First-principles data

When gaseous W(iPr)Cl5⁻ (doublet, anion of: pentachloro(isopropyl)tungsten) is calculated with ωB97X-D3(BJ), the largest Cl-W-Cl angle is 174 degrees. We ran ωB97X-D3(BJ) on gaseous WCl4Br⁺ (singlet, cation of: bromotetrachlorotungsten) and found that its largest Cl-W-Cl angle is 175 degrees.